Computed values

Crystal	Space group	Case	Functional	Remark	Result
CH3CHOH adsorbed on Rh(111) precovered with 3.0 PF3 per nm²	-	1.01 nm² cell	RPBE//rev-vdW-DF2	the same calculation in rev-vdW-DF2 missed its lab check on clean surfaces	energy of formation from CH$_4$(g), H$_2$O(g) and H$_2$(g) 2.47 eV; adsorption energy relative to that on the clean surface (positive = destabilized) 0.00 eV
perovskite (CaTiO$_3$)_8 cell with Zn occupying 1 and Nb occupying 2 of the Ti positions	-	lowest arrangement found, stress-free, space group P1, pseudocubic axes a ≤ b ≤ c	DFT (PBEsol)	not checked against measurements; includes local shifts around the defects	average polar displacement of Ti along a 0.030 angstrom; average polar displacement of Ti along b 0.007 angstrom; mean Ti polar displacement along the c axis 0.047 angstrom
monoclinic ZrO2	P21/c	Pb on Zr's site, net spin 1 μB at charge +1 and 0 μB at charge 0	DD-r²SCAN + one-dimensional multiphonon theory with HSE06 coupling	the host also self-traps holes; from an extrapolated curve; near or past the s-wave limit, so it only shows fast capture; such values missed their lab check badly, and real capture can be far faster	hole trapping cross-section at room temperature, direct multiphonon mechanism, trap charge 0 before capture 2.2e-14 cm²
wurtzite beryllium oxide	-	F substituting for O paired with H at an interstitial site, charge -2, Cs symmetry, local vibrational mode: the 3rd highest of 3	HSE06 at r²SCAN's lattice	-	harmonic frequency calculated in the 104-atom host supercell with one k-point 1626 1/cm
hexagonal La$_2$O$_3$(0001) hydroxylated to 10.0 OH groups per nm²	-	band of the bend of OH bonded to three La (mixed with the bend of OH bonded to two La; the 2nd highest in wavenumber of 3 such; 2 modes per cell) at the reacting site before the step O-H* + MoO2Cl2 → O-MoO2Cl* + HCl, 1.2 nm² cell	rev-vdW-DF2	such values missed their lab check in r2SCAN+rVV10; one of several forms of this termination	harmonic vibrational frequency (intensity-weighted average) 643 1/cm
regular Si-N bond near the nitridated SiO$_2$/4H-SiC interface on either polar face of 4H-SiC	-	0.3 Å into the amorphous SiO2 from interface 1, the Si face, (0001), of 4H-SiC against nitrided SiO2, total charge 0, reaction: Si-N + NH3 → Si-NH2 + H-N	r²SCAN+rVV10 + transition-state theory with a kT/h prefactor	one path at one site in one model; more than one step, with one saddle converged; not checked against measurements	base-10 logarithm of the zero-point-corrected forward rate in s⁻¹ at 125 °C -24.5; base-10 logarithm of the zero-point-corrected forward rate in s⁻¹ at 400 °C -9.0; zero-point-corrected log10 of the reverse reaction rate in s⁻¹ at 125 °C 2.4; zero-point-corrected log10 of the reverse reaction rate in s⁻¹ at 400 °C 6.9
HCOOH* → HCO* + OH* elementary step on ruthenium (0001) with 0.6 p-cymene molecules per square nanometre	-	1.59 nm² cell, cymene: p-cymene	harmonic transition-state theory on optB88-vdW//rev-vdW-DF2	the same calculation in rev-vdW-DF2 missed its lab check on clean surfaces' barriers	log10(k$_f$/s⁻¹) at 200 °C 9.7; log10(k$_f$/s⁻¹) at 300 °C 10.1; log10(k$_f$/s⁻¹) at 400 °C 10.4
aqueous conversion of [Ce(C5H7O2)2(H2O)4]⁺ (square antiprismatic, doublet, ligand bound by 4 carbonyl O) to [Ce(C5H7O2)2(H2O)5]⁺ (capped square antiprismatic, doublet, ligand bound by 4 carbonyl O)	-	balanced by liquid water; ligand, in any protonation state: acetylacetonate	ωB97M-V/SMD//B3LYP-D4 with no outer waters	not checked against measurements	standard-state Gibbs free energy change (25 °C) 5.1 kJ/mol